DFT results

r2SCAN predicts that LiY2Mg2AlB12 (space group Pnma) has a compression modulus of 166 GPa.
r2SCAN+U+rVV10 predicts that TlPbMn2SeBr5 (space group Amm2) has a compression modulus of 31 GPa.
r2SCAN+rVV10 predicts that Li2CaSnS4 (space group I-42m) has a compression modulus of 42 GPa.
r2SCAN gives Cu4Zn (space group I4/m) a compression modulus of 152 GPa.
r2SCAN predicts that DyMg2Zn (space group F-43m) has a compression modulus of 53 GPa.
r2SCAN+rVV10 predicts that PbSnS2 (space group P21/c) has a compression modulus of 34 GPa.
r2SCAN gives MgCd2ZnSb4 (space group P2_1) a compression modulus of 46 GPa.
r2SCAN+rVV10 predicts that Be2Si2C3 (space group I-4m2) has a compression modulus of 222 GPa.
r2SCAN predicts that beta-FeSi2 has a compression modulus of 197 GPa. As measured, it has a bulk modulus of 243.5 GPa.
r2SCAN+rVV10 predicts that Dy9S8F11 (space group Imm2) has a compression modulus of 121 GPa.
r2SCAN predicts that CaYSi4 (space group I-4m2) has a compression modulus of 78 GPa.
PBEsol predicts that Sr2AlGeO6 (space group Fm-3m) has a compression modulus of 174 GPa.
r2SCAN gives YRe2AlC (space group Cmcm) a compression modulus of 190 GPa.
r2SCAN predicts that ZnBe4Te5 (space group I-4m2) has a compression modulus of 57 GPa.
r2SCAN gives LuBiCl6 (space group C2) a compression modulus of 9 GPa.
r2SCAN predicts that LaAlTeO6 (space group P312) has a compression modulus of 150 GPa.